{"compound": "CSi", "space_group": "P6_3mc", "system": "Al on C's site at the stacking fault (4,1) on (0001), polytype: 4H, Zhdanov order: toward the Si face, charge: -1, reference: same defect at the bulk cubic site on the polar fault's lower-energy side", "method": "PBEsol on rescaled r2SCAN geometries (VASP)", "remark": "not checked against measurements; uncertain by about 0.005 eV from the potential step across the fault", "E_site (cubic stacking, 0.3 Å from the fault midplane toward the anion face) [eV]": -0.052, "E_seg (cubic stacking, 2.2 Å from the fault midplane toward the cation face) [eV]": -0.145}